crystal	space group	case	method	result
Mn₃NbTi₂	P4/mmm, tetragonal	vanadium dopant on a Ti site, substituted fraction x = 1/8	PBEsol	density of states within about 0.4 eV of the Fermi level 0.877 states/eV per atom; spin polarisation near the Fermi level -15.55 %; net spin moment of the cell 2.549 μB; largest spin moment on one atom 0.493 μB
Pt5Au4	I4/mmm	-	LDA	calculated band gap 0.0 eV